DFT results

## zinc-blende ZnS (F-43m), Ag on Zn's site
DD-RSH-CAM results
distance between Ag and its nearest neighbor S in the +1 charge state: 2.42 Å
Ag dopant offset from the lattice site at q = +1: 0.05 Å
distance between Ag and its nearest neighbor S in the 0 charge state: 2.44 Å
Ag dopant offset from the lattice site at q = 0: 0.00 Å
distance between Ag and its nearest neighbor S in the -1 charge state: 2.44 Å
Ag dopant offset from the lattice site at q = -1: 0.07 Å